B3LYP-D4/C-PCM gives HCl-mediated Al–P bond scission in the AlP model cluster AlCl2(H2O)-PH2 in water (explicit solvation by 3 extra waters, 1 molar etchant in preassociated form, bond from metal to entering group formed first) (remark: this method missed its lab check; the metal has fewer neighbors than in many solids, so may react far more easily than its film; the metal may hold too few waters; ωB97M-V's barriers on metals are below measured ones) a Gibbs energy rise at 25 °C (between the two points that set ωB97M-V's barrier) of 48.3 kJ/mol. B3LYP-D4/C-PCM predicts that aqueous Si–Si hydrolysis of the silicon model cluster Si(SiH$_{3}$)(OH)$_{2}$–SiH$_{3}$ (microsolvated by 2 additional waters, in pure water, direct adduct-free channel) (remark: this method missed its lab check; a lower path may exist) has a Gibbs energy rise at 25 °C (between the two points that set ωB97M-V's barrier) of 109.0 kJ/mol. B3LYP-D4/C-PCM predicts that the aqueous cleavage of the In-O bond of In(OH)2(H2O)-OZn(OH)(H2O)2 (a cluster model of an oxide of In, Ga, Zn or Sn, such as IGZO or ITO) by acid hydrolysis with H3O⁺ (3 extra explicit H2O, [etchant] = 1 M, hydrolysis pathway) (remark: this method missed its lab check; the metal has fewer neighbors than in many solids, so may react far more easily than its film; the metal may hold too few waters; ωB97M-V's barriers on metals are below measured ones; forms with a further bridge, which can be much lower, were left out) has a Gibbs energy rise at 25 °C (between the two points that set ωB97M-V's barrier) of 33.8 kJ/mol. B3LYP-D4/C-PCM gives the aqueous wet-etch step in which HF breaks the Si-Br bond of SiH$_{2}$(SiH$_{3}$)-Br (a cluster model for silicon previously etched with a halogen) (extra explicit waters: 3, etchant: 1 M, mechanism: associative) (remark: this method missed its lab check; rough, as its top isn't a saddle) a Gibbs energy rise at 25 °C (between the two points that set ωB97M-V's barrier) of 32.4 kJ/mol. B3LYP-D4/C-PCM predicts that the aqueous cleavage of the Si-O bond of Si(CH3)(OH)2-OSi(OH)3 (a cluster model of a low-k organosilicate) by H2PO4⁻ (3 further explicit waters, etchant at 1 mol/L, associative path) (remark: this method missed its lab check) has a Gibbs energy rise at 25 °C (between the two points that set ωB97M-V's barrier) of 92.7 kJ/mol. B3LYP-D4/C-PCM gives the aqueous cleavage of the Sn-O bond of Sn(OH)F2-OSn(OH)3 (a cluster model of SnO2) by OH⁻ (3 further explicit waters, etchant at 1 mol/L, hydrolysis) (remark: this method missed its lab check; the metal has fewer neighbors than in many solids, so may react far more easily than its film; the metal may hold too few waters; ωB97M-V's barriers on metals are below measured ones; forms with a further bridge, which can be much lower, were left out) a Gibbs energy rise at 25 °C (between the two points that set ωB97M-V's barrier) of 55.6 kJ/mol. B3LYP-D4/C-PCM predicts that the aqueous cleavage of the Ge-O bond of Ge(GeH3)2(OH)-OGeH3 (a cluster model of germanium's native oxide) by water (microsolvated by 3 additional waters, in pure water, direct adduct-free channel) (remark: this method missed its lab check) has a Gibbs energy rise at 25 °C (between the two points that set ωB97M-V's barrier) of 87.7 kJ/mol. B3LYP-D4/C-PCM predicts that Si-H bond oxidation by HO$_{2}$⁻ in water (Si cluster model SiH(SiH$_{3}$)$_{2}$-H) (without extra explicit H₂O, c(etchant) = 1 mol/L, stepwise oxidation route) (remark: this method missed its lab check; with so few waters the barrier may be far off) has a Gibbs energy rise at 25 °C (between the two points that set ωB97M-V's barrier) of 37.8 kJ/mol. B3LYP-D4/C-PCM predicts that the aqueous cleavage of the Si-B bond of Si(OH)3-BH3⁻ (a cluster model of boron-doped silicon) by F⁻ (3 further explicit waters, etchant at 1 mol/L, dissociative path) (remark: this method missed its lab check; continuum solvation is poor at so high a charge) has a Gibbs energy rise at 25 °C (between the two points that set ωB97M-V's barrier) of 138.1 kJ/mol. B3LYP-D4/C-PCM gives acid hydrolysis of the Si–O bond in the SiO$_{2}$ cluster model SiF$_{3}$-OSi(OH)$_{3}$ by aqueous H$_{3}$O⁺ (extra explicit waters: 2, etchant: 1 M, mechanism: associative) (remark: this method missed its lab check; probably too high, as the hydronium must stay beside the bond) a Gibbs energy rise at 25 °C (between the two points that set ωB97M-V's barrier) of 78.0 kJ/mol. B3LYP-D4/C-PCM gives the aqueous Cd(OH)(H$_{2}$O)$_{2}$-SH + HCl reaction (Cd–S cleavage, CdS cluster model) (3 additional explicit water molecules, 1 M preassociated etchant, incoming ligand binds to the metal first) (remark: this method missed its lab check; the metal has fewer neighbors than in many solids, so may react far more easily than its film; the metal may hold too few waters; ωB97M-V's barriers on metals are below measured ones) a Gibbs energy rise at 25 °C (between the two points that set ωB97M-V's barrier) of 66.8 kJ/mol. B3LYP-D4/C-PCM gives peracetic-acid-mediated oxidation of the Si-Si bond of SiF$_{3}$-Si(GeH$_{3}$)$_{3}$ (cluster model for SiGe) in water (3 extra explicit H2O, [etchant] = 1 M, multistep oxidation pathway) (remark: this method missed its lab check) a Gibbs energy rise at 25 °C (between the two points that set ωB97M-V's barrier) of 33.4 kJ/mol.